{"formula": "baddeleyite-type HfO₂", "case": "Hf-site Ag, total magnetization (μB): 1 for q = +2, 0 for q = +1, metastable minimum for q = +1", "xc": "HSE", "remark": "from an extrapolated curve; such values missed their lab check", "Franck–Condon shift dFC in charge state +2, from the geometry of charge state +1 [eV]": 0.95, "electron–phonon coupling strength (Huang–Rhys factor) in charge state +2, from the geometry of charge state +1": 28}